Calculated properties

Crystal & Space group & Case & Functional & Calculated lowest direct bandgap [eV] & measured \\
\hline
AuSbO$_{4}$ & C2/c, No. 15 & - & MS2 & 2.480 & - \\
CsNO$_{2}$ & Imm2, No. 44 & - & r2SCAN+D3(BJ) & 3.010 & - \\
ordered In$_{2}$Se$_{2.5}$S$_{0.5}$ & Cm, No. 8 & under uniaxial strain of +2.4% in the [010] direction & r2SCANh & 1.338 & - \\
clausthalite (PbSe) & - & +3% [110]/[001] shear strain & M11 & 4.806 & unstrained PbSe (rocksalt, Fm-3m): smallest direct gap = 0.29 eV (300 K, direct) \\
ordered Ba$_{0.8}$Ca$_{0.2}$Te & R-3m, No. 166 & same cell size and shape as Ba$_{4}$SrTe$_{5}$ & sX-LDA & 2.437 & - \\
Ca$_{2}$SrSe$_{3}$ & P-3m1, No. 164 & same cell size and shape as SrCa$_{2}$S$_{3}$ & HSE06 & 3.670 & - \\
Lu2In2Se5S & Cm & - & r2SCAN0 & 2.125 & - \\
LaSnSbO6 & P312 & - & PBEsol & 3.430 & - \\